adsorbate-free Ru(0001) surface, ordered monolayer of the carboxylic acid C13H10O2 (R-COOH → RCOO* + ½ H2, R = biphenyl-4-yl), 3.97 molecules per nm², 2 per cell by r2SCAN+rVV10 on rev-vdW-DF2 geometries (remark: not checked against measurements) -> reaction energy per molecule (from the uncoated surface and the gas, negative if favourable) -2.19 eV, work function of the uncoated surface 5.17 eV